Formula & Symmetry & Case & Method & Remark & Result \\
\hline
a-HfO2 (6.7 OH/nm²) & - & N atom (bonded to 2 C and Si, and to Hf of the surface) of intact adsorbed trimethyl(pyrrolidino)silane, surface coverage 0.84 nm⁻² & r2SCAN ΔSCF on r2SCAN+rVV10 geometries & not checked against measurements; one small patch, and a learned potential made the glass & core-level N 1s binding-energy shift (relative to N bonded to 2 C and Si in gaseous SiMe3(NC4H8)) -0.11 eV; initial-state part of the N 1s shift (relative to N bonded to 2 C and Si in gaseous SiMe3(NC4H8)) 1.26 eV; final-state (screening) part of the N 1s shift (relative to N bonded to 2 C and Si in gaseous SiMe3(NC4H8)) -1.37 eV \\
(101) face of alpha-cristobalite SiO2 carrying 4.9 hydroxyls per square nanometre as single silanols & - & N atom (in C7H20HfN3; bonded to 2 C and Hf; one of 2 alike) of the adsorbed product of the step O-Hf(NEtMe)3* + MeNH2 → O-Hf(NHMe)(NEtMe)2* + HNEtMe (earlier: Hf(NEtMe)4 binds at O-H and loses NEtMe as HNEtMe), surface coverage 0.61 nm⁻² & PBEsol ΔSCF on r2SCAN+rVV10 geometries & not checked against measurements; the product may have lower forms & N 1s core-level shift relative to N bonded to 2 C and one Hf in gas-phase Hf(NEtMe)4 0.04 eV \\
wurtzite GaN & P63mc & interstitial H next to interstitial H, charge 0, atom: N with 4 Ga at 1.94 to 1.98 Å, 2.2 Å from the defect & HSE06 ΔSCF on r2SCAN geometries & such values missed their lab check & N 1s core-level shift (CLS) referenced to the ideal bulk crystal -0.10 eV \\
β-Si3N4(0001) surface with 6.0 NH2 and 6.0 NH groups per nm² & - & N atom (in Cl2H3HfN2; bonded to 2 H, N and Hf) of the adsorbed product of the step N-HfCl3* + N2H4 → N-HfCl2(NHNH2)* + HCl (earlier: HfCl4 binds at N-H and loses Cl as HCl), surface coverage 0.67 nm⁻² & PBEsol ΔSCF on r2SCAN+rVV10 geometries & not checked against measurements; the product may have lower forms & N 1s core-level shift with respect to N bound to 2 H and another N in gaseous N2H4 -1.76 eV \\
Ir(111), with a quarter layer of O in fcc hollows (2×2) & - & N atom (bonded to 2 C and Zr, and to Ir of the surface; one of 2 alike) of intact adsorbed Zr(NMe2)4, coverage 0.98 per nm² & r2SCAN ΔSCF on r2SCAN+rVV10 geometries & not checked against measurements & ΔE_B(N 1s) relative to N bound to 2 C and Zr in TDMAZr vapor, vacuum-referenced by adding the adsorbate-free surface's work function 0.57 eV; initial-state part of the N 1s shift (relative to N bonded to 2 C and Zr in gaseous Zr(NMe2)4, after adding the adsorbate-free surface's work function) 2.98 eV; final-state (screening) part of the N 1s shift (relative to N bonded to 2 C and Zr in gaseous Zr(NMe2)4, after adding the adsorbate-free surface's work function) -2.41 eV \\
Si2N2O & Cmc21 & point defect V_N, charge -1, atom: N with 3 Si at 1.70 to 1.93 Å, 2.8 Å from the defect & HSE06 ΔSCF on r2SCAN geometries & such values missed their lab check & N 1s core-level shift (CLS) referenced to the ideal bulk crystal -1.57 eV \\
bare Mo(110) & - & N atom (in C10H24MoN3; bonded to 2 C and Mo) of reacted Mo(NtBu)2(NMe2)2 (split into C10H24MoN3 (on Mo) and C2H6N (on Mo)), coverage 0.65 per nm² & r2SCAN ΔSCF on r2SCAN+rVV10 geometries & not checked against measurements; other products may be lower & core-level N 1s binding-energy shift (relative to N bonded to 2 C and Mo in gaseous Mo(NtBu)2(NMe2)2, after adding the adsorbate-free surface's work function) -0.43 eV; initial-state part of the N 1s shift (relative to N bonded to 2 C and Mo in gaseous Mo(NtBu)2(NMe2)2, after adding the adsorbate-free surface's work function) 1.57 eV; final-state (screening) part of the N 1s shift (relative to N bonded to 2 C and Mo in gaseous Mo(NtBu)2(NMe2)2, after adding the adsorbate-free surface's work function) -2.00 eV \\
bare amorphous InGaZnO4 substrate & - & N atom (bonded to 3 Si, and to Zn of the surface) of intact adsorbed trisilylamine, surface coverage 0.86 nm⁻² & r2SCAN ΔSCF on r2SCAN+rVV10 geometries & not checked against measurements; one small patch, and a learned potential made the glass; at best metastable, as a reacted form is lower & N 1s binding energy shift relative to N bonded to 3 Si in gas-phase SiH3(NSi2H6) -0.30 eV; N 1s CLS in the initial-state approximation, relative to N bonded to 3 Si in an isolated SiH3(NSi2H6) molecule 1.30 eV; final-state contribution to the N 1s core-level shift relative to N bonded to 3 Si in gas-phase SiH3(NSi2H6) -1.60 eV \\
wurtzite AlN & P63mc & Li on Al's site, charge -2, atom: N with 3 Al at 1.81 to 1.82 Å and 1 Li at 2.02 Å, 2.0 Å from the defect & PBEsol ΔSCF on r2SCAN geometries & such values missed their lab check & N 1s core-level shift (CLS) referenced to the ideal bulk crystal -2.05 eV \\
Ru(0001) with 1 ML of H in fcc sites & - & N atom (in NH2; bonded to 2 H, and to 2 Ru of the surface) of reacted NH (turned into NH2 (with H from the slab, on Ru)), surface coverage 0.99 nm⁻² & r2SCAN ΔSCF on r2SCAN+rVV10 geometries & not checked against measurements; other products may be lower & N 1s binding energy shift relative to N bonded to 3 H in gas-phase NH3, with the work function of the adsorbate-free surface added -2.41 eV; initial-state N 1s CLS vs N bonded to 3 H in NH3(g), after adding Φ of the adsorbate-free surface 2.31 eV; final-state (FS) term of the N 1s CLS (ref. N bound to 3 H in NH3 gas, adsorbate-free surface WF added) -4.72 eV \\
(OH + H)/Si(100)-(2×1) (one pair per dimer, all OH on one side of the row) & - & N atom (in C6H19N3Sn; bonded to 2 C and Sn; one of 2 alike) of reacted Sn(NMe2)4 (split into C6H19N3Sn (with H from the slab, on Si) and C2H6N (on Si)), surface coverage 0.85 nm⁻² & r2SCAN ΔSCF on r2SCAN+rVV10 geometries & not checked against measurements; other products may be lower & N 1s XPS peak shift in binding energy, referenced to the N site bonded to 2 C and Sn in the gas-phase TDMASn precursor -0.64 eV; N 1s core-electron binding-energy shift excluding final-state relaxation, relative to N coordinated by 2 C and Sn in gas-phase Sn(NMe₂)₄ 0.75 eV; final-state (screening) part of the N 1s shift (relative to N bonded to 2 C and Sn in gaseous Sn(NMe2)4) -1.39 eV \\
amorphous Al2O3 with 7.2 OH per nm² & - & N atom (bonded to 2 H and N; donating an H bond to O) of intact adsorbed N2H4, coverage 0.90 per nm² & PBEsol ΔSCF on r2SCAN+rVV10 geometries & not checked against measurements; one small patch, and a learned potential made the glass; the surface is metastable, as it has a lower form & N 1s core-level shift with respect to N bound to 2 H and another N in gaseous N2H4 0.18 eV \\